Simulation summary

We ran optB88-vdW on an ultrathin sheet of GaS (gallium(II) sulfide) and found that its calculated energy gap is 2.31 eV.
When Ge2LaO6Rb (No. 123) is calculated with MACE-MPA-0 (machine-learned potential), the V/N is 11.8 Å³/atom.
When C4NbTa4V3 (No. 6) is calculated with MACE-MPA-0 (machine-learned potential), the ΔEf is -0.55 eV per atom.
We ran r²SCAN on an ultrathin sheet of SSeW (biaxial in-plane strain ε = +0.8%) and found that its mean nearest-neighbor separation is 2.461 Å, its distance between the outermost atomic planes is 3.205 Å, its smallest first-neighbour distance of tungsten is 2.424 Å and its distance from tungsten to the furthest atom in its first coordination sphere is 2.534 Å.
When a sheet of GeBi2Te4 (-0.8% uniaxial strain in its plane, at right angles to a shortest lattice vector) is calculated with PBE, the electron effective mass m* is 0.11 m₀.
When AgZnSi (P-6m2) (on the lattice of CdZnSi) is calculated with PBE, the density of electronic states g(E) within roughly 0.2 eV on either side of the Fermi level is 0.366 states/eV per atom.
When 3C-SiC (F-43m) is calculated with MACE-MPA-0 (machine-learned potential), the ΔE relative to P63mc (form 1) is -2.47 meV/atom.
When HfO6Sr2Ti (No. 123) (under 3 GPa pressure) is calculated with mBJ (remark: doubtful), the direction-averaged hole mass mh (harmonic mean) is 1.553 m₀.
We ran vdW-DF-cx on AgNiSn8 (No. 21) and found that its V/N is 24.5 Å³/atom.
We ran PET-MAD-S 1.6 (machine-learned potential) on a sheet of As2Se3 (+1.6% uniaxial strain along a shortest lattice vector) (remark: doubtful: it relaxed to a cell whose proportions differ from the given one's by over 8%; without LO-TO splitting) and found that its highest-frequency Γ mode without LO–TO splitting is 286 1/cm.
We ran PBE on O6Sr2TiZr (No. 225) and found that its V/N is 13.4 Å³/atom.
We ran r²SCAN on VWSe5 (Pmn21) (at 2.5 GPa) and found that its calculated energy gap is 0.28 eV.